* monoclinic ordered GeS0.25Se0.75 (Cm): LDA (remark: doubtful: it includes the strain energy of another functional's geometry) total energy with respect to the Pm-ordered phase -0.270 meV/atom
* tetragonal ordered PbZr0.5Hf0.5O3 (I4mm): PBEsol m_h* (harmonic average over directions) 0.559 m₀